DFT results

Formula & Case & Theory & Remark & NQCC C_Q for ¹⁷O [MHz] \\
\hline
amorphous indium gallium oxide with an atomic In:Ga ratio of 1:2 & O atom (bonded to 1 In and 2 Ga; 1.59 Å from the defect) at interstitial H (charge -1; as a hydroxyl; nearest metals Ga at 2.5 Å, Ga at 2.5 Å, Ga at 2.5 Å, Ga at 2.6 Å and In at 2.8 Å) & LAK on r²SCAN geometries & such values missed their lab check; a learned potential made the glass; metals trap two of the electrons, and in HSE06 such forms are almost never as stable as charge +1; includes a lasting rearrangement of the glass & -4.12 \\